We ran SevenNet-l3i5 (machine-learned potential) on Zr$_2$Co$_2$In in P4/mbm (+3% strain applied along the [100] axis) and found that its energy relative to the unstrained cell is 2.821 meV/atom and its uniaxial stress, positive in tension is 1.775 GPa.
When ordered Cd$_{0.75}$Hg$_{0.25}$S$_{0.75}$Se$_{0.25}$ in Pm (+1.5% strain applied along the [001] axis) is calculated with Stillinger-Weber (force field), the energy relative to the unstrained cell is 1.587 meV/atom and the uniaxial stress, positive in tension is 1.359 GPa.